DFT results

Zr₂PbO₂ [I4/mmm, tetragonal], point defect Zr_Pb⁰, supercell size: 25 atoms
functional: GGA-PBEsol
remark: doubtful: the average over energy may be far from the value at the Fermi level itself, and can even change the other way
density of states within about 0.4 eV of the Fermi level: 0.490 states/eV per atom